Calculated properties

Formula	Symmetry	Case	Method	Calculated min. direct gap [eV]
S2Se2SnZr	P3m1, #156	-	HSE06@PBE	2.133
Cs2PbS3	Cmcm, #63	-	HSE	1.296
AlNbO6Pb2	P4/mmm, #123	(110) biaxial strain, ε∥ = +3.6%, ε⊥ = 0	PBE0@PBE	3.345
HfP2S6	Fdd2, #43	-	revPBE	2.319